DFT results

formula  symmetry  system  theory  remark  result
zinc-blende Ge$_{0.5}$Si$_{0.5}$  F-43m  Co atom occupying a Si lattice site, modeled as ordered, uncharged defect, 1 unpaired e⁻  HSE06 (partly with r²SCAN force constants) + T-matrix and Boltzmann transport  the same calculation in r2SCAN missed its lab check; leaves out scattering by the defect's spin or reorientation; rough, as its electronic state depends on the k-points; the real, disordered material conducts heat much less well  threshold defect concentration (lowering the lattice thermal conductivity at 300 K by 10%) 7.5e+17 cm⁻³; threshold defect concentration (lowering the lattice thermal conductivity at 300 K by 50%) 1.7e+19 cm⁻³
amorphous InGaZnO_x (In/Ga/Zn molar ratio 4/1/1)  -  In atom (with a share of the trapped electrons; neighbours O at 2.12, 2.19, 2.24 and 2.30 Å; nearest metal Zn at 2.99 Å; 5.56 Å from the defect) at interstitial H (charge -1; as a hydroxyl; nearest metals In at 2.4 Å, Ga at 2.5 Å, In at 2.5 Å, In at 2.6 Å and Zn at 2.7 Å)  HSE06 ΔSCF on r²SCAN geometries  not checked against measurements; a learned potential made the glass; it may ionize in a larger cell; metals trap two of the electrons, and in HSE06 such forms are almost never as stable as charge +1; includes a lasting rearrangement of the glass; without the cell's charged background, about 0.2 eV higher per unit of positive charge  core-level In 3d binding-energy shift (relative to its element's mean in the defect-free film) -0.85 eV
w-aluminum nitride  -  Li atom occupying an Al lattice site, charge -1, spin 1/2, about C3v symmetry, nucleus: N with 4 Al at 1.89 to 1.91 Å, 2.88 Å from the atom with the most spin, mean of 3 alike  r²SCAN on HSE06 geometries  in a test radical the isotropic part was over 25% off the all-electron value  isotropic ¹⁴N hyperfine coupling a 4.36 MHz; axial ¹⁴N hyperfine coupling b (A∥ = a + 2b) 2.52 MHz
β-Si3N4(0001) with 6.0 NH2 and 6.0 NH per nm²  -  band of the scissor of NH2 bonded to Hf and Si (3 modes per cell) at the reacting site before the step N-HfCl3* + N2H4 → N-HfCl2(NHNH2)* + HCl (earlier: HfCl4 binds at N-H and loses Cl as HCl), 1.5 nm² cell  DFT-PBEsol  not checked against measurements; rough, from few k-points  infrared intensity (per cell, summed over both in-plane directions) 16 km/mol
monoclinic gallium oxide  -  defect pair of a Mg atom occupying a Ga lattice site and a N atom occupying an O lattice site, charge +3, spin 1/2, on the O site with 3 Ga at a mean 1.91 Å and the Ga site with 6 O at a mean 2.00 Å, about C1 symmetry, nucleus: Ga with 3 O at 1.78 to 1.81 Å and 1 N at 2.17 Å, 2.17 Å from the atom with the most spin  DD-PBE0 on HSE06 geometries  -  quadrupole coupling eQVzz/h of ⁶⁹Ga 72.1 MHz; net spin on the atom (in its Voronoi cell) 0.001 electrons
HfO2  Pca21  Al on Hf's site next to N on O's site, charge +3, spin 1/2, on the O site with 3 Hf at a mean 2.10 Å, about C1 symmetry, nucleus: N with 2 O at 1.32 to 1.35 Å and 1 Al at 1.95 Å, part of the defect and with the most spin  DD-PBE0 on HSE06 geometries  the electron may be partly the host's own  isotropic ¹⁴N hyperfine coupling a 41.3 MHz; axial ¹⁴N hyperfine coupling b (A∥ = a + 2b) 35.0 MHz; quadrupole coupling eQVzz/h of ¹⁴N 4.81 MHz; net spin on the atom (in its Voronoi cell) 0.575 electrons
cobalt monosilicide  P2$_1$3  freestanding 0.76-nm-thick (111)-oriented thin film, 12 atomic layers, inequivalent faces, top face Co-terminated and cut 0.71 Å above the next Si layer, with an ordered N overlayer of 3 atoms/nm² on the top face  RPBE on rescaled r²SCAN geometries  functionals differ widely on its moments  density of states at the Fermi level (per atom of the conductor) 0.706 states/(eV atom)
gas-phase dissociative ionization e⁻ + WCl5(OSiMe3) → WCl4(OSiMe3) + Cl⁺ + 2 e⁻  -  -  ωB97M-V//ωB97X-D3(BJ)  not checked against measurements  thermochemical threshold energy at 0 K 14.96 eV
quartz (silica)  P3$_2$21  defect pair of a S atom occupying an O lattice site and the Si vacancy, ground-state structure at each charge state q  DFT-r2SCAN  depends on the cell's size; not checked against measurements  lowest principal value of the elastic dipole (positive if it expands the crystal) (charge -2, Fermi level at the valence band top) -10.9 eV; middle principal value of the elastic dipole (positive if it expands the crystal) (charge -2, Fermi level at the valence band top) 3.8 eV; highest principal value of the elastic dipole (positive if it expands the crystal) (charge -2, Fermi level at the valence band top) 7.5 eV
VN  P-6m2  Ni migration by the vacancy mechanism, on N's site, paired with a vacancy of N  optB86b-vdW on r²SCAN geometries  not checked against measurements  solute-vacancy binding energy (positive if they attract) 0.72 eV
periclase (magnesium oxide)  -  Re atom occupying a Mg lattice site, charge +2, spin 3/2, about Oh symmetry, nucleus: O with 1 Re at 2.04 Å and 5 Mg at 2.15 to 2.22 Å, 2.04 Å from the atom with the most spin, mean of 6 alike  DFT-HSE06  -  principal ¹⁷O hyperfine value (smallest in size) 4.62 MHz; principal ¹⁷O hyperfine value (middle in size) -5.25 MHz; principal ¹⁷O hyperfine value (largest in size) -5.25 MHz; core-polarization part of the isotropic ¹⁷O hyperfine coupling 3.68 MHz
PF$_3$ on the Ni-terminated (100) surface of δ-Ni$_2$Si (axes b < a < c) bearing 8.6 SiCl species per nm²  -  periodic surface cell of 1.05 square nanometres  rev-vdW-DF2  this method missed its lab check on clean surfaces; the layer rearranges into a lower form than its reference  adsorption energy (negative if bound) -0.15 eV
(V_O + H) near the interface of amorphous SiO$_2$ with overlying orthorhombic Hf$_{0.5}$Zr$_{0.5}$O$_2$(100)  -  depth into orthorhombic Hf$_{0.5}$Zr$_{0.5}$O$_2$ from interface 1: 1.8 Å  DFT-HSE06  one site in one model  net spin moment (charge state +1) 0.00 μB; length of the H atom's shortest bond, to Hf (charge state +1) 2.073 Å; intrinsic atomic orbital (IAO) charge of the H atom (charge state +1) -0.36 e
gaseous boron trichloride (BCl3)  -  Cl atom (bonded to B; one of 3 alike), one molecule in free space  all-electron r²SCAN ΔSCF on r²SCAN+rVV10 geometries  -  core-level Cl 2p3/2 binding-energy shift (relative to Cl bonded to H in gaseous HCl) -0.49 eV
atomic O adsorbed on Mo(321) precovered with 10.8 O per nm²  -  1.67 nm² cell  rev-vdW-DF2  -  shortest bond from adsorbate O to surface Mo 2.00 Å
amorphous InGaZnO$_4$ surface carrying 6.9 × 10¹⁴ OH/cm²  -  band of the bend of OH bonded to Ga and In (the 5th highest in wavenumber of 5 such; one mode per cell) at the reacting site after the step O-SiH2(NEt2)* + H2O → O-SiH2(OH)* + HNEt2 (earlier: SiH2(NEt2)2 binds at O-H and loses NEt2 as HNEt2), slab model with a cell area of 1.2 nm²  DFT-PBEsol  not checked against measurements; one small patch, and a learned potential made the glass; the product may have lower forms; rough, from few k-points  infrared intensity (per cell, summed over both in-plane directions) 20 km/mol